Calculated properties

Calculations on InAu2Hf2 (P4_2/mnm, no. 136) with HSE yield an average DOS within approximately ±0.4 eV of the Fermi level of 0.409 states/eV per atom.
With AM05, we obtain for Heusler HfPd2Sn (Fm-3m) an average DOS within approximately ±0.4 eV of the Fermi level of 0.402 states/eV per atom.
With LDA, we obtain for a neutral Mn-on-Ti antisite in TiMn2Al (Fm-3m) (32-atom cell) (remark: doubtful: the run may have ended in a false, metastable or unconverged electronic or spin state) an average DOS within approximately ±0.4 eV of the Fermi level of 0.970 states/eV per atom, a DOS spin polarization near EF of -51.91 %, a net μ_spin per cell of 22.86 μ_B and a maximum site-projected spin moment of 1.599 μ_B.
With mBEEF, we obtain for In2AlCu3Y3 (Amm2, no. 38) an average DOS within approximately ±0.4 eV of the Fermi level of 0.484 states/eV per atom.
Calculations on a neutral vacancy on the Y sublattice (V_Y) (11-fold site) in Bi2PdY6 (P31m, no. 157) (27-atom cell) with GGA-PBEsol yield an average DOS within approximately ±0.4 eV of the Fermi level of 1.198 states/eV per atom.
Calculations on a Zn-on-Co substitution (Zn_Co) in Sn4CoSc (Fmmm, no. 69) (1 in 4) with GGA-PBEsol yield an average DOS within approximately ±0.4 eV of the Fermi level of 0.586 states/eV per atom.
With r²SCAN, we obtain for a neutral vacancy on the Ni sublattice (V_Ni) (site 5 of 5) in Ni14FeMn (P4/mmm, no. 123) (32-atom cell) an average DOS within approximately ±0.4 eV of the Fermi level of 0.931 states/eV per atom, a DOS spin polarization near EF of -67.54 %, a net μ_spin per cell of 31.86 μ_B and a maximum site-projected spin moment of 3.624 μ_B.
Calculations on a neutral vacancy on the Au sublattice (V_Au) in AuAgBa2Sb2 (P-6m2, no. 187) (24-atom cell) with HSE12s yield an average DOS within approximately ±0.4 eV of the Fermi level of 0.177 states/eV per atom.
Calculations on Ti substituting for Ca in Ca2IrPt3Si4 (C222) (1 in 6) with r²SCAN yield an average DOS within approximately ±0.4 eV of the Fermi level of 0.368 states/eV per atom.
With GGA-PBEsol, we obtain for a Hf-on-Ca substitution (Hf_Ca) in Ti2CaO4 (Cmcm, no. 63) (1 in 6) an average DOS within approximately ±0.4 eV of the Fermi level of 0.462 states/eV per atom.
Calculations on a neutral vacancy on the Si sublattice (V_Si) (site 11 of 12) in Si6C (R3m, no. 160) (42-atom cell) with HSE yield an average DOS within approximately ±0.4 eV of the Fermi level of 0.102 states/eV per atom.
Calculations on CaLaIrZn (C2) with HSEsol+SOC yield an average DOS within approximately ±0.4 eV of the Fermi level of 0.532 states/eV per atom.
Calculations on neutral antisite Cu on the Ag sublattice (Cu_Ag) (site 1 of 3) in In8CuAg3 (P422, no. 89) (24-atom cell) with HSE yield an average DOS within approximately ±0.4 eV of the Fermi level of 0.332 states/eV per atom.
Calculations on NiCu3Ca4Si8 (C2/m, no. 12) with GGA-PBEsol yield an average DOS within approximately ±0.4 eV of the Fermi level of 0.292 states/eV per atom, a G_VRH of 39.23 GPa, an aggregate Young's modulus Y (VRH) of 101.0 GPa, a frequency of the highest optical mode at Γ in the computed cell of 366.3 cm^-1, a mixing energy relative to CaNiSi2 and CaCuSi2 in the P63/mmc structure of -4.193 meV/atom and a ν (Hill average) of 0.287.
Calculations on Cd substituting for Cu in RhNiCuZn (F-43m) (1 in 8) with HSE yield an average DOS within approximately ±0.4 eV of the Fermi level of 0.592 states/eV per atom.
Calculations on Mg substituting for Sc in ScPtGa (P-6m2) (1 in 12) with r2SCAN+SOC yield an average DOS within approximately ±0.4 eV of the Fermi level of 0.531 states/eV per atom.
Calculations on a neutral vacancy on the Ti sublattice (V_Ti) (site 3 of 4) in AlCu3Ti4 (P4mm, no. 99) (32-atom cell) with HSE yield an average DOS within approximately ±0.4 eV of the Fermi level of 0.441 states/eV per atom.
Calculations on neutral antisite Cr on the Ti sublattice (Cr_Ti) in Ir6CrTi (P4/mmm, no. 123) (32-atom cell) with GGA-PBEsol yield an average DOS within approximately ±0.4 eV of the Fermi level of 0.749 states/eV per atom, a DOS spin polarization near EF of 28.47 %, a net μ_spin per cell of 4.102 μ_B and a maximum site-projected spin moment of 1.486 μ_B.
With HISS, we obtain for a Li-on-Ca substitution (Li_Ca) in CaBa7 (Fm-3m, no. 225) (1 in 4) an average DOS within approximately ±0.4 eV of the Fermi level of 1.365 states/eV per atom.
With r2SCAN+rVV10, we obtain for TiZrAs2 (P6_3mc, no. 186) an average DOS within approximately ±0.4 eV of the Fermi level of 0.439 states/eV per atom.
With GGA-PBEsol, we obtain for a Ta-on-Nb substitution (Ta_Nb) in η-Cr3Nb3C (1 in 12) (remark: doubtful: the average over energy may be far from the value at the Fermi level itself, and can even change the other way) an average DOS within approximately ±0.4 eV of the Fermi level of 0.786 states/eV per atom.
Calculations on a Mo-on-Ta substitution (Mo_Ta) in RhTa2C (R-3m, no. 166) (1 in 14) with mBEEF yield an average DOS within approximately ±0.4 eV of the Fermi level of 0.544 states/eV per atom.
Calculations on a Li-on-Al substitution (Li_Al) (site 4 of 4) in Al8Mo3 (C2/m, no. 12) (1 in 24) with TM yield an average DOS within approximately ±0.4 eV of the Fermi level of 0.318 states/eV per atom.
With HSEsol, we obtain for CaY2Cu2Al7 (C2/m) an average DOS within approximately ±0.4 eV of the Fermi level of 0.324 states/eV per atom.
Calculations on a S-on-O substitution (S_O) (3-fold site) in orthorhombic CuSrO2 (1 in 16) with HSE yield an average DOS within approximately ±0.4 eV of the Fermi level of 0.107 states/eV per atom.
With GGA-PBEsol, we obtain for a neutral vacancy on the Pt sublattice (V_Pt) (next to 4 Au and 8 Pt) in AuPt3 (Pmmm, no. 47) (32-atom cell) an average DOS within approximately ±0.4 eV of the Fermi level of 1.253 states/eV per atom.
Calculations on Pb2GaIn9 (Pmmm, no. 47) with LDA (remark: doubtful: the k-mesh, or the interpolation on it, may be too coarse) yield an average DOS within approximately ±0.4 eV of the Fermi level of 0.393 states/eV per atom.
With r2SCAN+rVV10, we obtain for a Co-on-Si substitution (Co_Si) (next to 4 Hf and 4 Si) in hafnium disilicide (C2/c, no. 15) (1 in 20) an average DOS within approximately ±0.4 eV of the Fermi level of 0.310 states/eV per atom.
With r2SCAN+D3(BJ)-ATM, we obtain for F substituting for N (site 1 of 3) in Zr6N5 (C2/m) (1 in 15) an average DOS within approximately ±0.4 eV of the Fermi level of 0.360 states/eV per atom.
Calculations on a Sn-on-Mg substitution (Sn_Mg) in Rh3Mn2Mg (P4/mmm, no. 123) (1 in 4) with GGA-PBEsol yield an average DOS within approximately ±0.4 eV of the Fermi level of 0.715 states/eV per atom, a DOS spin polarization near EF of 69.38 %, a net μ_spin per cell of 31.24 μ_B and a maximum site-projected spin moment of 3.342 μ_B.
With SCAN+rVV10, we obtain for PtNbS3Se (Pm, no. 6) an average DOS within approximately ±0.4 eV of the Fermi level of 0.422 states/eV per atom.
Calculations on neutral antisite Ti on the Nb sublattice (Ti_Nb) in Ti3NbHfC5 (R3m, no. 160) (40-atom cell) with GGA-PBEsol yield an average DOS within approximately ±0.4 eV of the Fermi level of 0.209 states/eV per atom.